Calculated properties

Within hybrid DFT (HSE06), N-site C (C_N) in hexagonal boron nitride (with the pure elements as reservoirs) (remark: not checked against measurements) is found to have a midgap formation energy of 4.09 eV, an equilibrium charge state for a mid-gap Fermi level of -1 e, a formation energy in the +1 charge state with the Fermi level at the valence band maximum of 4.26 eV, a formation energy in the 0 charge state with the Fermi level at the valence band maximum of 4.37 eV and a formation energy in the -1 charge state with the Fermi level at the valence band maximum of 6.85 eV.
Within r2SCAN with HSE06 band edges, Pb-site Ta (Ta_Pb) in macedonite (lead titanium oxide) (with the pure elements as reservoirs) (remark: not checked against measurements) is found to have a midgap formation energy of -3.08 eV and an equilibrium charge state for a mid-gap Fermi level of 3 e.
An interstitial W atom (Wᵢ) in 4H-silicon carbide (with the pure elements as reservoirs) was studied in rev-vdW-DF2 with HSE06 band edges (remark: a lower state may be missing; not checked against measurements), where its midgap formation energy equals 9.70 eV and its equilibrium charge state for a mid-gap Fermi level equals 1 e.
Within rev-vdW-DF2 with HSE06 band edges, Zr-site Rh (Rh_Zr) in monoclinic zirconium oxide (P2₁/c, #14) (with the pure elements as reservoirs) (remark: not checked against measurements) is found to have a midgap formation energy of 9.23 eV and an equilibrium charge state for a mid-gap Fermi level of -1 e.
Sb-site Sn (Sn_Sb) in rhombohedral antimony tritelluride (R-3m, #166) (with the pure elements as reservoirs) was studied in rev-vdW-DF2 with HSE06 band edges (remark: an unsure finite-size correction; not checked against measurements), where its midgap formation energy equals -0.48 eV and its equilibrium charge state for a mid-gap Fermi level equals -1 e.
Within hybrid DFT (HSE06), Hf-site Li (Li_Hf) in o-hafnium dioxide (Pca2₁, #29) (with the pure elements as reservoirs) (remark: a hybrid suits this metal reservoir poorly; not checked against measurements) is found to have a midgap formation energy of 6.46 eV, an equilibrium charge state for a mid-gap Fermi level of -3 e, a formation energy in the +1 charge state with the Fermi level at the valence band maximum of 9.85 eV, a formation energy in the 0 charge state with the Fermi level at the valence band maximum of 10.91 eV, a formation energy in the -1 charge state with the Fermi level at the valence band maximum of 12.02 eV and a formation energy in the -3 charge state with the Fermi level at the valence band maximum of 15.57 eV.
Within r2SCAN with HSE06 band edges, an interstitial Ar atom (Arᵢ) in orthorhombic disilicon dinitride oxide (Cmc2₁, #36) (with the pure elements as reservoirs) (remark: a lower state may be missing; not checked against measurements) is found to have a midgap formation energy of 2.44 eV.
Fe on Al's site in In3AlAs4 (P-43m) (an ordered alloy, with the pure elements as reservoirs) was studied in rev-vdW-DF2 with HSE06 band edges (remark: not checked against measurements), where its midgap formation energy equals 2.06 eV and its equilibrium charge state for a mid-gap Fermi level equals 0.00 e.
Cu-site Zr (Zr_Cu) in cuprite (dicopper oxide) (with the pure elements as reservoirs) was studied in r2SCAN with HSE06 band edges (remark: not checked against measurements), where its midgap formation energy equals -2.03 eV and its equilibrium charge state for a mid-gap Fermi level equals 1 e.
Within hybrid DFT (HSE06), interstitial Ru in wurtzite CdS (P63mc) (with the pure elements as reservoirs) (remark: a lower state may be missing; a hybrid suits this metal reservoir poorly; not checked against measurements) is found to have a midgap formation energy of 2.55 eV, an equilibrium charge state for a mid-gap Fermi level of 2 e, a formation energy in the +3 charge state with the Fermi level at the valence band maximum of 0.27 eV, a formation energy in the +2 charge state with the Fermi level at the valence band maximum of 0.33 eV, a formation energy in the +1 charge state with the Fermi level at the valence band maximum of 1.56 eV and a formation energy in the 0 charge state with the Fermi level at the valence band maximum of 3.49 eV.
An interstitial Ta atom (Taᵢ) in alpha-germanium (with the pure elements as reservoirs) was studied in hybrid DFT (HSE06) (remark: an unsure finite-size correction; a lower state may be missing; a hybrid suits this metal reservoir poorly; not checked against measurements), where its midgap formation energy equals 4.21 eV, its equilibrium charge state for a mid-gap Fermi level equals 1 e, its formation energy in the +2 charge state with the Fermi level at the valence band maximum equals 3.63 eV, its formation energy in the +1 charge state with the Fermi level at the valence band maximum equals 3.83 eV and its formation energy in the 0 charge state with the Fermi level at the valence band maximum equals 4.40 eV.
Within rev-vdW-DF2 with HSE06 band edges, S-site O (O_S) in 2H-molybdenum(IV) sulfide (with the pure elements as reservoirs) (remark: not checked against measurements) is found to have a midgap formation energy of -1.22 eV and an equilibrium charge state for a mid-gap Fermi level of 0.00 e.
Within r2SCAN with HSE06 band edges, Ga-site Al (Al_Ga) in α-gallium(III) nitride (with the pure elements as reservoirs) (remark: not checked against measurements) is found to have a midgap formation energy of -1.92 eV and an equilibrium charge state for a mid-gap Fermi level of 0.00 e.
W-site Bi (Bi_W) in tungstenite (tungsten disulphide) (P6₃/mmc, #194) (with the pure elements as reservoirs) was studied in rev-vdW-DF2 with HSE06 band edges (remark: not converged with the cell's size; a lower state may be missing; not checked against measurements), where its midgap formation energy equals 5.67 eV and its equilibrium charge state for a mid-gap Fermi level equals -1 e.
Al-site P (P_Al) in zinc-blende aluminum arsenide (F-43m, #216) (with the pure elements as reservoirs) was studied in r2SCAN with HSE06 band edges (remark: not checked against measurements), where its midgap formation energy equals 2.97 eV and its equilibrium charge state for a mid-gap Fermi level equals 1 e.
Within r2SCAN with HSE06 band edges, Zn on B's site in cubic BAs (F-43m) (with the pure elements as reservoirs) (remark: not checked against measurements) is found to have a midgap formation energy of 1.39 eV and an equilibrium charge state for a mid-gap Fermi level of -1 e.
Within r2SCAN with HSE06 band edges, interstitial Mg in rhombohedral YOF (R-3m) (with the pure elements as reservoirs) (remark: a lower state may be missing; not checked against measurements) is found to have a midgap formation energy of 0.39 eV and an equilibrium charge state for a mid-gap Fermi level of 2 e.
Mn on Y's site in cubic Y2O3 (Ia-3) (on the 8a site with 6 O neighbours at a mean 2.28 Å, with the pure elements as reservoirs) was studied in r2SCAN with HSE06 band edges (remark: not checked against measurements), where its midgap formation energy equals 5.38 eV and its equilibrium charge state for a mid-gap Fermi level equals 0.00 e.
Within r2SCAN with HSE06 band edges, S on O's site in MgO (Fm-3m) (with the pure elements as reservoirs) (remark: not checked against measurements) is found to have a midgap formation energy of 5.49 eV and an equilibrium charge state for a mid-gap Fermi level of 0.00 e.
Within hybrid DFT (HSE06), an interstitial Co atom (Coᵢ) in α-gallia (with the pure elements as reservoirs) (remark: a lower state may be missing; a hybrid suits this metal reservoir poorly; not checked against measurements) is found to have a midgap formation energy of 0.24 eV, an equilibrium charge state for a mid-gap Fermi level of 2 e, a formation energy in the +4 charge state with the Fermi level at the valence band maximum of -6.56 eV, a formation energy in the +3 charge state with the Fermi level at the valence band maximum of -6.47 eV, a formation energy in the +2 charge state with the Fermi level at the valence band maximum of -4.40 eV and a formation energy in the +1 charge state with the Fermi level at the valence band maximum of -0.70 eV.
Ga-site Bi (Bi_Ga) in monoclinic ordered Ga₀.₁₂₅Al₀.₈₇₅N (Cm, #8) (an ordered alloy, with the pure elements as reservoirs) was studied in r2SCAN with HSE06 band edges (remark: not checked against measurements), where its midgap formation energy equals 5.83 eV and its equilibrium charge state for a mid-gap Fermi level equals 1 e.
Within hybrid DFT (HSE06), Al-site Co (Co_Al) in monoclinic ordered Sc₀.₁₂₅Al₀.₈₇₅N (Cm, #8) (an ordered alloy, on the 2a site with 4 N neighbours at a mean 1.91 Å, with the pure elements as reservoirs) (remark: a hybrid suits this metal reservoir poorly; not checked against measurements) is found to have a midgap formation energy of 3.14 eV, an equilibrium charge state for a mid-gap Fermi level of -1 e, a formation energy in the +1 charge state with the Fermi level at the valence band maximum of 3.14 eV, a formation energy in the 0 charge state with the Fermi level at the valence band maximum of 3.75 eV, a formation energy in the -1 charge state with the Fermi level at the valence band maximum of 5.83 eV and a formation energy in the -2 charge state with the Fermi level at the valence band maximum of 10.85 eV.
Within r2SCAN+rVV10 with HSE06 band edges, an interstitial F atom (Fᵢ) in cubic aluminum antimonide (F-43m, #216) (with the pure elements as reservoirs) (remark: a lower state may be missing; not checked against measurements) is found to have a midgap formation energy of -3.44 eV and an equilibrium charge state for a mid-gap Fermi level of -1 e.
Within r2SCAN with HSE06 band edges, an interstitial Mg atom (Mgᵢ) in zinc-blende Ge₀.₅Si₀.₅ (with the pure elements as reservoirs) (remark: a lower state may be missing; not checked against measurements) is found to have a midgap formation energy of 2.11 eV and an equilibrium charge state for a mid-gap Fermi level of 2 e.
Mo on Y's site in YAl3N4 (Cm) (an ordered alloy, with the pure elements as reservoirs) was studied in r2SCAN with HSE06 band edges (remark: not checked against measurements), where its midgap formation energy equals 1.94 eV and its equilibrium charge state for a mid-gap Fermi level equals 2 e.
Within r2SCAN with HSE06 band edges, Si-site P (P_Si) in quartz (silicon dioxide) (P3₂21, #154) (with the pure elements as reservoirs) (remark: not checked against measurements) is found to have a midgap formation energy of 2.87 eV and an equilibrium charge state for a mid-gap Fermi level of 1 e.
Within hybrid DFT (HSE06), an interstitial Ru atom (Ruᵢ) in ferroelectric lithium tantalate (with the pure elements as reservoirs) (remark: a lower state may be missing; a hybrid suits this metal reservoir poorly; not checked against measurements) is found to have a midgap formation energy of 1.10 eV, an equilibrium charge state for a mid-gap Fermi level of 3 e, a formation energy in the +4 charge state with the Fermi level at the valence band maximum of -9.41 eV, a formation energy in the +3 charge state with the Fermi level at the valence band maximum of -7.13 eV, a formation energy in the +2 charge state with the Fermi level at the valence band maximum of -4.32 eV and a formation energy in the 0 charge state with the Fermi level at the valence band maximum of 5.03 eV.
Within hybrid DFT (HSE06), Zr-site Sb (Sb_Zr) in triclinic ordered Hf₀.₅Zr₀.₅O₂ (P-1, #2) (an ordered alloy, with the pure elements as reservoirs) (remark: a hybrid suits this metal reservoir poorly; not checked against measurements) is found to have a midgap formation energy of 7.40 eV, an equilibrium charge state for a mid-gap Fermi level of 1 e, a formation energy in the +1 charge state with the Fermi level at the valence band maximum of 4.68 eV and a formation energy in the -1 charge state with the Fermi level at the valence band maximum of 11.07 eV.
Sn-site Co (Co_Sn) in alpha-stannous oxide (with the pure elements as reservoirs) was studied in hybrid DFT (HSE06) (remark: an unsure finite-size correction; a hybrid suits this metal reservoir poorly; not checked against measurements), where its midgap formation energy equals -0.02 eV, its equilibrium charge state for a mid-gap Fermi level equals 0.00 e and its formation energy in the 0 charge state with the Fermi level at the valence band maximum equals -0.02 eV.
Within r2SCAN+rVV10 with HSE06 band edges, an interstitial P atom (Pᵢ) in cubic indium(III) arsenide (F-43m, #216) (with the pure elements as reservoirs) (remark: a lower state may be missing; not checked against measurements) is found to have a midgap formation energy of 2.37 eV and an equilibrium charge state for a mid-gap Fermi level of 1 e.
Within hybrid DFT (HSE06), Ru on Ti's site in cubic SrTiO3 (Pm-3m) (with the pure elements as reservoirs) (remark: a hybrid suits this metal reservoir poorly; not checked against measurements) is found to have a midgap formation energy of 6.52 eV, an equilibrium charge state for a mid-gap Fermi level of 1 e, a formation energy in the +3 charge state with the Fermi level at the valence band maximum of 3.86 eV, a formation energy in the +2 charge state with the Fermi level at the valence band maximum of 4.26 eV, a formation energy in the +1 charge state with the Fermi level at the valence band maximum of 4.85 eV and a formation energy in the 0 charge state with the Fermi level at the valence band maximum of 6.81 eV.
Within rev-vdW-DF2 with HSE06 band edges, Al-site La (La_Al) in yttrium aluminum garnet (Y₃Al₅O₁₂) (on the 16a site with 6 O neighbours at a mean 1.92 Å, with the pure elements as reservoirs) (remark: not converged with the cell's size; not checked against measurements) is found to have a midgap formation energy of 2.02 eV and an equilibrium charge state for a mid-gap Fermi level of 0.00 e.